formula & case & theory & remark & (+1/0) charge transition level above the VBM of Al0.25Ga0.75N [eV] \\
\hline
interstitial H near SiO2-covered polar faces of Al0.25Ga0.75N & 3.6 Å into the amorphous SiO2 from interface 1, the metal face, (0001), of Al0.25Ga0.75N against SiO2, bonded to 1 O at charge +1, bonded to 1 Si at charge -1 & TASK & one site in one model; one charge is only metastable; the defect moves or rebonds away from this site; not converged with the cell's size; its depth differs with its charge; the same calculation in HSE06 missed its lab check & 4.16 \\